{"compound": "Hg3Se2Te", "space_group": "P3m1", "method": "PET-OMat-S (machine-learned potential)", "volume per atom [Å³ per atom]": 33}
{"compound": "PbAlO2", "space_group": "P63/mmc", "method": "MACE-MPA-0 (machine-learned potential)", "lowest optical-branch frequency at the BZ center (negative for an imaginary mode) [cm^-1]": 33.14}
{"compound": "TaSiC2", "space_group": "P3m1", "method": "PBEsol", "volume per atom [Å³ per atom]": 12}
{"compound": "L12 Pt3Mn", "system": "spin-restricted", "method": "PBE", "computed energy gap [eV]": 0.0}
{"compound": "cubic La2O3", "space_group": "Ia-3", "measured": "La2O3 (hexagonal, P-3m1): formation enthalpy -428.7 kcal/mol (298.15 K)", "method": "PBEsol", "remark": "doubtful: it includes the strain energy of another functional's geometry", "formation energy [eV atom⁻¹]": -3.4}
{"compound": "ZnLi2", "space_group": "P6/mmm", "method": "PBE", "computed energy gap [eV]": 0.0}
{"compound": "PTaBr8", "space_group": "P2/m", "method": "PBE+D3(BJ)", "lowest optical-branch frequency at the BZ center (negative for an imaginary mode) [cm^-1]": -85.32}
{"compound": "Cu2O", "space_group": "Pn-3m", "system": "+0.75% biaxial strain in the (001) plane", "measured": "unstrained Cu2O (Pn-3m): density 6 g/cm³ (293 to 298 K)", "method": "PBEsol", "ρ [g/cm³]": 6.260, "average distance from each atom to its closest neighbor [Å]": 1.834, "d_min(O–first shell) [Å]": 1.834, "longest O bond length in the first coordination shell [Å]": 1.834, "strain perpendicular to the (001) plane [%]": -1.345}